Computed values

When a Na atom occupying a Ga lattice site in β-gallium(III) oxide in C2/m (charge-state-specific ground-state geometry) is calculated with DFT-HSE06 (remark: the supercell may bias an open shell's anisotropy; a charge isn't stable at this strain; not checked against measurements), the formation enthalpy change of the defect in charge state -1 with -2% equibiaxial strain in the (001) plane, Fermi energy at the valence-band edge is 292 meV and the formation energy relative to the unstrained crystal at -1% strain under [100] uniaxial stress, charge -1, Fermi energy at the valence band edge is 37 meV.
We ran rev-vdW-DF2 on the OC(O)CHC(O)O adsorbate on Pt(111) and found that its net Bader charge of the adsorbate is -0.97 e, its Δφ on adsorption at 1.29 nm² per adsorbate is 0.70 eV and its harmonic ν_max of the adsorbate is 3030 cm-1.
We ran PBEsol + Boltzmann transport with a constant mean free path on LuNiAl4 in Cmcm (r2SCAN structure, axes a < c < b) (remark: the same calculation in r2SCAN missed its lab check; so anisotropic that a polycrystal's value can lie far from the mean) and found that its Hall carrier density at 295 K from the absolute value of the average Hall coefficient is 2.71 ×10²² cm⁻³ and its Hall-effect mobility at 295 K per nm of carrier mean free path is 1.40 cm2/V·s.
When Ge in place of one Mo atom in the top plane of the Mo(110) surface is calculated with rev-vdW-DF2 (remark: this method missed its lab check on pure metals), the E_f(Ge_Mo) with respect to solid Ge and Mo is -1.54 eV and the seg. energy (ref. like site at depth 4.4 Å, negative favors this site) is -1.59 eV.
We ran DFT-HSE06 on gold ad-atom on a free-standing SnO sheet one layer thick (remark: not checked against measurements) and found that its binding energy of the free neutral atom to the sheet (positive if bound) is 1.32 eV.
We ran r²SCAN+rVV10 on r²SCAN geometries on the recoil ejection of F from the surface of clean Si(100)-p(2×2) buckled-dimer surface after addition of 8.5 F atoms per nm² (T = 0 K, cell area A = 1.18 nm², outward recoil ⊥ surface, outermost F bound to 1 surface Si) (remark: the same calculation in r2SCAN missed its lab check on differences between elements' cohesive energies) and found that its frozen-geometry removal energy E_rem of neutral F is 5.79 eV.
We ran DD-r²SCAN on H at an interstitial site in diamond (carbon) (charge-state-specific ground-state geometry) and found that its P_min (q = -1, EF at VBM), lowest principal value of the elastic dipole tensor Pij (P > 0 for expansion) is 2.3 eV, its middle of the three eigenvalues of the elastic dipole P, charge state q = -1, Fermi level pinned at the VBM, P > 0 for expansion is 2.3 eV and its P_max(q = -1, EF = E_VBM), largest eigenvalue of the elastic dipole tensor (positive = expansion) is 42.8 eV.
When an O atom (of a hydroxyl; neighbours Zn at 1.97 Å (which has 4 O), Zn at 2.05 Å (5 O); H at 0.965 Å; 0.96 Å from the defect) at interstitial H (charge -1; as a hydroxyl; nearest metals Zn at 2.3 Å, Zn at 2.5 Å, Ga at 2.6 Å, Zn at 2.6 Å and Ga at 2.7 Å) in amorphous InGaZnO4 is calculated with HSE06 ΔSCF on r²SCAN geometries (remark: a learned potential made the glass; metals trap two of the electrons, and in HSE06 such forms are almost never as stable as charge +1; without the cell's charged background, about 0.2 eV higher per unit of positive charge), the ΔBE(O 1s) relative to the O mean in the defect-free film is 0.31 eV.